Calculated properties

compound & space group & functional & remark & magnetization M [μB/atom] \\
\hline
K$_2$MgO$_2$ & Ibam & HSE06 & - & 0.00 \\
Rh2SnSb2 & P63/mmc & r2SCAN+rVV10 & - & 0.00 \\
SrLaPrCo$_2$ThO$_8$ & P4mm & HSE06 & 4f moments left out & 0.00 \\
RbZnAlF$_6$ & Imma & r2SCAN+rVV10 & - & 0.00 \\
Zn14InGa3O20 & P21/m & r2SCAN & - & 0.00 \\
Mg$_{10}$Al$_6$B & P$\bar{3}$m1 & r2SCAN & - & 0.00 \\
melilite-type Y$_2$Be$_2$SiO$_7$ & - & r2SCAN & - & 0.00 \\
Ti8VB18 & R-3m & r2SCAN & - & 0.00 \\